Task: estimate the DFT (r2SCAN) result for a tetragonal Pt$_3$Ga(101) slab (No. 140) (d$_{slab}$ = 4.5 Å) (remark: doubtful: the cells may differ in a second way, such as a distortion that only some of them made, so their differences needn't come from the stated change).
Answer: E$_{vac}$ − E$_F$ 5.33 eV

Task: estimate the DFT (r2SCAN) result for a hexagonal Nb$_2$GaN(11$\bar{2}$0) slab (No. 194) (d$_{slab}$ = 7.8 Å).
Answer: E$_{vac}$ − E$_F$ 3.67 eV

Task: estimate the DFT (PBEsol) result for the (110) surface of ErZn2 (Imma) (3.7 Å film).
Answer: E$_{vac}$ − E$_F$ 3.16 eV

Task: estimate the DFT (r2SCAN) result for a (100) thin film of Ag$_4$Zn$_5$ (thickness ≈ 8 Å, indexed as {110} in the underlying cubic cell, Mg substituted for the outermost Ag).
Answer: E$_{vac}$ − E$_F$ 3.70 eV